Computed values

crystal & symmetry & system & method & remark & electron effective mass m* [m₀] \\
\hline
La$_2$InGaO$_6$ (lanthanum indium gallium oxide) & R-3 & - & TASK & - & 0.57 \\
AgBr6Na2Tl & #146 & - & DFT (LDA) & doubtful: the gap is so narrow that the bands may be inverted & 0.35 \\
ZnHfO$_3$ (zinc hafnium oxide) & R-3 & - & DFT-PBEsol & - & 0.39 \\
YGaV2O8 & I-4 & - & AM05 & - & 3.01 \\
SrSnP2O8 & C2/m & - & mBEEF & - & 0.70 \\
YHBrI & R3m & - & r2SCAN+D3(BJ) & - & 1.04 \\
MnO6Sr2W & #87 & - & DFT-HSE06 & not the ground state & 0.84 \\
Ca$_4$H$_3$F$_5$ & P-43m & - & DFT-PBEsol & - & 1.50 \\
In3P2As & Cm & - & DFT-r2SCAN & - & 0.05 \\
Y$_2$ScInN$_4$ (yttrium scandium indium nitride) & Pmmm & - & DFT-PBEsol & - & 0.21 \\
ordered Ba$_{0.8}$Sr$_{0.2}$Te & R-3m & - & rev-vdW-DF2 & - & 0.30 \\
Ag$_2$Cu$_2$TiSe$_4$ (silver copper titanium selenide) & I-42m & - & MS-PBEl & - & 0.82 \\
ordered Mg$_{0.75}$Hg$_{0.25}$Se & R-3m & - & PBEsol+D3(BJ) & - & 0.25 \\
ScInAlN$_3$ (scandium indium aluminum nitride) & P3m1 & - & DFT-r2SCAN & - & 0.57 \\
Pb$_2$Sb$_2$O$_4$BrCl & Amm2 & - & AM05 & - & 0.32 \\
Cu$_2$BeBr$_2$Cl$_2$ & Fmm2 & - & BEEF-vdW & - & 0.34 \\
SnPtS$_4$ (tin platinum sulfide) & P3m1 & 1/1 superlattice & r2SCAN+D3(BJ) & - & 0.53 \\
MgHg$_2$ZnTe$_4$ (magnesium mercury zinc telluride) & P-4m2 & - & DFT-PBEsol & - & 0.04 \\
ordered Ga$_{0.5}$Al$_{0.5}$Se & P-6m2 & - & DFT (LDA) & - & 0.56 \\
Zn3SiGe2P6 & C2 & - & DFT-PBEsol & - & 0.18 \\
ordered SrAs$_{0.25}$P$_{2.75}$ & P1 & - & r2SCAN+D4+SOC & doubtful & 0.66 \\
Al$_2$MgB$_2$O$_7$ & R32 & - & DFT-PBEsol & - & 0.52 \\
Zn$_4$Se$_2$STe & Pm & - & DFT-HSE06 & - & 0.16 \\
MgRbSbI$_6$ & P312 & - & DFT-PBEsol & doubtful: two programs disagree under PBEsol & 1.20 \\
RbInBr3 & Imm2 & - & DFT-r2SCAN & - & 1.19 \\
Cd4S3Te & Pmn21 & - & PBEsol+D3(BJ) & - & 0.11 \\
Ba$_4$AsSe$_2$I & P2/m & - & DFT (LDA) & doubtful: the gap is so narrow that the bands may be inverted & 0.33 \\
CuCdGaS$_3$ (copper cadmium gallium sulfide) & Cm & - & SOGGA & - & 0.09 \\
AgPbCl$_3$ (silver lead chloride) & Pm & - & DFT-PBEsol & - & 0.78 \\
ordered Mg$_{0.75}$Hg$_{0.25}$O & P3m1 & - & vdW-DF3-opt1 & doubtful: the gap is so narrow that the bands may be inverted & 0.21 \\
KRb3Sr4Bi2As2 & Imm2 & - & DFT-PBEsol & - & 0.18 \\
In$_2$TeS$_4$ & I4/m & - & mBJ & - & 0.40 \\